Ba2SrRuO6 (I4/m) was studied in r2SCAN meta-GGA (remark: not the ground state), where its volume equals 15.5 Å³ per atom.
Within r2SCAN+SOC, γ′-Co₄N (biaxially strained by +3% in the (111) plane, cell otherwise fixed) is found to have a magnetic moment of 1.37 μB per atom.